DFT results

Within HSE06 on r²SCAN geometries, Si-substituted BP (F-43m, P-site dopant fraction 3.12%, dopant concentration 1.3×10²¹ cm⁻³) (periodic dopants in charge state q = 0, undoped lattice parameters from r2SCAN, w/o SOC) (remark: this method missed its lab check) is found to have a calculated E$_g$(charged) − E$_g$(neutral) for the undoped host with as many holes in jellium of -0.018 eV, a m*$_{opt}$ (undoped host + jellium, same hole concentration) of 0.411 m_0 and an unscreened plasma frequency ħω_p (undoped host, same hole density, compensating jellium) of 2.12 eV.

Within LAK on r²SCAN geometries, AlAs (F-43m) with Mg replacing 1.56% of the Al atoms (3.4×10²⁰ cm⁻³) (periodic dopants in charge state q = 0, undoped lattice parameters from r2SCAN, w/o SOC) (remark: the same calculation in HSE06 missed its lab check) is found to have a calculated E$_g$(charged) − E$_g$(neutral) for the undoped host with as many holes in jellium of 0.011 eV, a m*$_{opt}$ (undoped host + jellium, same hole concentration) of 0.554 m_0 and an unscreened plasma frequency ħω_p (undoped host, same hole density, compensating jellium) of 0.922 eV.

InAlP$_2$ in the P-4m2 structure with 12.5% Si occupancy of the Al sublattice (1.4×10²¹ cm⁻³) (long-range-ordered alloy, regularly spaced neutral dopants, constrained to the pristine r2SCAN cell, no SO coupling) was studied in TASK on r²SCAN geometries (remark: the same calculation in HSE06 missed its lab check; the band edge that is followed isn't the host's outermost in this method), where its calculated band gap change of the undoped host at the same electron concentration in a jellium background equals -0.070 eV.

Within LAK on r²SCAN geometries, BP (F-43m) with C replacing 1.56% of the B atoms (6.7×10²⁰ cm⁻³) (periodic dopants in charge state q = 0, undoped lattice parameters from r2SCAN, w/o SOC) (remark: the same calculation in HSE06 missed its lab check) is found to have a calculated band gap change of the undoped host at the same electron concentration in a jellium background of -0.005 eV, a m*$_{opt}$ (undoped host + jellium, same electron concentration) of 0.378 m_0 and an intraband plasma frequency of the pure host at equal electron doping with a homogeneous neutralizing background of 1.56 eV.

Within TASK on r²SCAN geometries, ZnTe (F-43m) with As on 1.56% of the Te sites (2.8×10²⁰ cm⁻³) (periodic array of neutral dopants, at the undoped r2SCAN+rVV10 lattice, no spin-orbit coupling) (remark: the same calculation in HSE06 missed its lab check) is found to have a calculated E$_g$(charged) − E$_g$(neutral) for the undoped host with as many holes in jellium of 0.000 eV, an optical band gap widening (undoped host, same hole concentration, jellium background) of 0.199 eV, a m*$_{opt}$ (undoped host + jellium, same hole concentration) of 0.508 m_0 and an unscreened plasma frequency ħω_p (undoped host, same hole density, compensating jellium) of 0.869 eV.

AlSb (F-43m) with Si replacing 3.12% of the Sb atoms (5.4×10²⁰ cm⁻³) (periodic dopant array, charge state q = 0, cell fixed to the undoped r2SCAN+rVV10 lattice, no SOC) was studied in HSE06 on r²SCAN geometries (remark: this method missed its lab check), where its calculated E$_g$(charged) − E$_g$(neutral) for the undoped host with as many holes in jellium equals 0.001 eV, its m*$_{opt}$ (undoped host + jellium, same hole concentration) equals 0.412 m_0 and its unscreened plasma frequency ħω_p (undoped host, same hole density, compensating jellium) equals 1.34 eV.

AlP (F-43m) with Be on 6.25% of the Al sites (1.5×10²¹ cm⁻³) (periodic array of neutral dopants, at the undoped r2SCAN lattice, no spin-orbit coupling) was studied in r²SCAN (remark: the same calculation in HSE06 missed its lab check), where its calculated E$_g$(charged) − E$_g$(neutral) for the undoped host with as many holes in jellium equals 0.053 eV, its m*$_{opt}$ (undoped host + jellium, same hole concentration) equals 0.672 m_0 and its unscreened plasma frequency ħω_p (undoped host, same hole density, compensating jellium) equals 1.77 eV.

Within r²SCAN, GaAs (F-43m) with Ca replacing 3.12% of the Ga atoms (6.9×10²⁰ cm⁻³) (periodic dopants in charge state q = 0, undoped lattice parameters from r2SCAN, w/o SOC) (remark: the same calculation in HSE06 missed its lab check) is found to have a calculated E$_g$(charged) − E$_g$(neutral) for the undoped host with as many holes in jellium of 0.006 eV, an optical band gap widening (undoped host, same hole concentration, jellium background) of 0.422 eV, a m*$_{opt}$ (undoped host + jellium, same hole concentration) of 0.411 m_0 and an unscreened plasma frequency ħω_p (undoped host, same hole density, compensating jellium) of 1.52 eV.